{"compound": "orthorhombic BaHgS2", "space_group": "Pmc21", "method": "r²SCAN+rVV10", "density [g/cm³]": 6.00, "energy above competing phases [meV/atom]": -25, "cohesive energy [eV/atom]": 3.67, "expt.": "density 5.92 g/cm³ (measured density)"}
{"compound": "tetragonal MoSn2", "space_group": "I4/mmm", "method": "r2SCAN", "net moment [μB per atom]": 0.0}